Hf₃C (P6₃22) by PBEsol → formation energy per atom -0.45 eV atom⁻¹
CrMoPt₂Ni₁₂ (Cmmm) by HSE06 (remark: doubtful: it includes the strain energy of another functional's geometry) → formation energy per atom -0.04 eV atom⁻¹